Computed values

1. Li3Ce2USe6 (space group C2/m): DFT (r2SCAN) electron m* (∥ a) 0.56 m0, electron effective mass along [010] 0.56 m0, conduction-band effective mass normal to the (001) plane 0.61 m0